Simulation summary

Q: What does GLLB-SC give for SnCl2F in I4/mmm, no. 139 (at 4 GPa)?
A: The electron effective mass is 0.29 m_e.

Task: estimate the r²SCAN-L result for NdOI in P4/nmm.
Answer: magnetic moment 1.00 μB/atom

Task: estimate the HSE result for AuPTe in Cm, no. 8 (uniaxial strain ∥ [010]: -1.2%).
Answer: computed band gap 0.00 eV

Q: What does vdW-DF2 give for Au4InSn2Sb in I4/mmm?
A: The density of states within about 0.2 eV of the Fermi level is 0.491 states/eV per atom.